GdSc$_5$TeO$_{12}$ (P1, No. 1) by PBEsol → mean nearest-neighbour (NN) distance of scandium for a coordination number of 7 2.216 Å